r²SCAN gives an O atom (bonded to 3 In and 1 Ga; 3.27 Å from the defect) at interstitial H (charge +1; as a hydroxyl; nearest metals Zn at 2.6 Å, Ga at 2.7 Å, In at 2.7 Å, Zn at 2.7 Å and Zn at 2.8 Å) in amorphous InGaZnO4 generated with a cooling rate of 270 K/ps (remark: such values missed their lab check; a learned potential made the glass) a NQCC C_Q for ¹⁷O of 2.34 MHz and a η (EFG) of 0.50.